First-principles data

Within rev-vdW-DF2, MoCp(CO)2(NO) adsorbed on Mo(110) precovered with 4.6 H per nm² (cell cross-section 1.75 nm^2) is found to have a nearest-neighbour distance from adsorbate Mo to surface Mo of 2.79 Å, a shortest C–Mo bond length between adsorbate and surface of 2.20 Å, a shortest O–Mo bond length between adsorbate and surface of 2.09 Å, a shortest N–Mo bond length between adsorbate and surface of 2.10 Å, a longest molybdenum-carbon bond length in the adsorbate of 2.35 Å and a C–C bond length in the adsorbate of 1.43 Å. the Mo(NH2)F3 adsorbate on the mixed molybdenum/nitrogen termination of beta-Mo2N(001) was studied in rev-vdW-DF2, where its nearest-neighbour distance from adsorbate Mo to surface Mo equals 2.75 Å, its shortest F–Mo bond length between adsorbate and surface equals 2.12 Å, its shortest N–Mo bond length between adsorbate and surface equals 2.16 Å, its length of the Mo–F bond in the adsorbed state equals 2.04 Å, its length of the Mo–N bond in the adsorbed state equals 2.06 Å and its length of the N–H bond in the adsorbed state equals 1.03 Å.